Simulation summary

Q: What does r2SCAN+rVV10 shifted to the HSE06 gap give for orthorhombic iodyl fluoride (P2<sub>1</sub>2<sub>1</sub>2<sub>1</sub>)?
A: The direct absorption edge (α = 1 μm⁻¹) is 4.31 eV, the theoretical onset energy in excess of the band gap E<sub>g</sub> is 0.04 eV, the direct absorption edge (α = 10 μm⁻¹) is 4.44 eV, the direct optical absorption coefficient α at λ = 589 nm is 0.00 per μm and the limiting efficiency of a 0.5-micrometre-thick solar cell based on the direct absorption spectrum is 0.0 %.

Task: estimate the r2SCAN+rVV10 shifted to the HSE06 gap result for triclinic C<sub>10</sub>H<sub>11</sub>Br<sub>2</sub>CuNO<sub>5</sub>S (P-1).
Answer: direct absorption edge (α = 1 μm⁻¹) 4.01 eV, theoretical onset energy in excess of the band gap E<sub>g</sub> 1.09 eV, direct absorption edge (α = 10 μm⁻¹) 4.06 eV, direct optical absorption coefficient α at λ = 589 nm 0.00 per μm and limiting efficiency of a 0.5-micrometre-thick solar cell based on the direct absorption spectrum 0.8 %